{"compound": "ZrPd9Sn2", "space_group": "P4/mmm, No. 123", "method": "r2SCAN", "remark": "metallic, and in good metals electrons carry most of the heat", "bulk/shear modulus ratio": 2.46, "longitudinal sound velocity vL [km/s]": 4.88, "transverse elastic wave velocity vt [km/s]": 2.51, "average sound velocity [km/s]": 2.81, "Debye temperature [K]": 332, "minimum lattice thermal conductivity κ_min [W/m·K]": 0.87}